DFT results

r²SCAN gives rhombohedral Al6GaPdBa2 (space group R-3m, no. 166) an absorption cross section per unit volume of a small sphere in water from 400 to 700 nm of 11 μm²/μm³ and an absorption cross section per unit volume of a small sphere in water from 700 to 1350 nm of 5.2 μm²/μm³. r²SCAN predicts that hexagonal Zn2Au3Y (space group P63/mmc, no. 194) has an absorption cross section per unit volume of a small sphere in water from 400 to 700 nm of 22 μm²/μm³ and an absorption cross section per unit volume of a small sphere in water from 700 to 1350 nm of 3.6 μm²/μm³. r²SCAN gives La2GaSi2 (space group Immm) an absorption cross section per unit volume of a small sphere in water from 400 to 700 nm of 13 μm²/μm³ and an absorption cross section per unit volume of a small sphere in water from 700 to 1350 nm of 4.5 μm²/μm³. r²SCAN predicts that cubic MgSc3S (space group Pm-3m, no. 221) has an absorption cross section per unit volume of a small sphere in water from 400 to 700 nm of 24 μm²/μm³ and an absorption cross section per unit volume of a small sphere in water from 700 to 1350 nm of 6.1 μm²/μm³.